DFT results

According to rev-vdW-DF2, SiH2F* → SiH2* + F* on W(110) has a F-Si distance in the transition state (breaking bond) of 2.19 Å, a magnitude of the transition state's imaginary frequency (rigid slab) of 200 cm-1, a net Bader charge on the adsorbate in the transition state of -0.79 e and a zero-point correction to the forward barrier of -0.01 eV.
According to rev-vdW-DF2, SiF2I* dissociation into SiFI* and F* on the Si-terminated C49-TiSi2(021) surface (a < c < b) has a F-Si distance in the transition state (breaking bond) of 2.09 Å, a magnitude of the transition state's imaginary frequency (rigid slab) of 182 cm-1, a net Bader charge on the adsorbate in the transition state of -0.82 e and a zero-point correction to the forward barrier of -0.05 eV.
According to rev-vdW-DF2, the elementary step SiH2F* + * → SiH2* + F* on NbSi2(10-12) with Si termination (remark: the surface itself rearranges) has a F-Si distance in the transition state (breaking bond) of 1.77 Å, a magnitude of the transition state's imaginary frequency (rigid slab) of 64 cm-1, a net Bader charge on the adsorbate in the transition state of -0.67 e and a zero-point correction to the forward barrier of -0.02 eV.
According to rev-vdW-DF2, SiFI(a) → SiI(a) + F(a) on the (110) face of CsCl-prototype RuSi terminated by both Ru and Si has a F-Si distance in the transition state (breaking bond) of 2.30 Å, a magnitude of the transition state's imaginary frequency (rigid slab) of 93 cm-1, a net Bader charge on the adsorbate in the transition state of -0.32 e and a zero-point correction to the forward barrier of -0.02 eV.
At the rev-vdW-DF2 level, SiF2* → SiF* + F* on Mo(111) shows a F-Si distance in the transition state (breaking bond) of 2.29 Å, a magnitude of the transition state's imaginary frequency (rigid slab) of 164 cm-1, a net Bader charge on the adsorbate in the transition state of -1.01 e and a zero-point correction to the forward barrier of -0.02 eV.